Computed values

Within r²SCAN, Ti10PbSi (space group C2/m) is found to have an avg. distance from Si to its 12 NNs of 2.899 Å and an avg. distance from Pb to its 12 NNs of 2.938 Å.